crystal; space group; method; result; measured
FeGa2Al6; P-62m, no. 189; r2SCAN; "density ρ 4.27 g/cm^3; energy relative to competing phases 57 meV per atom; cohesive energy of the solid 3.59 eV atom⁻¹; DOS(EF) 0.23 per eV per atom"; -
rammelsbergite (NiAs2); -; r²SCAN+rVV10; "density ρ 7.17 g/cm^3; cohesive energy of the solid 3.98 eV atom⁻¹; DOS(EF) 0.384 per eV per atom"; density 6.97 g/cm³ (rammelsbergite)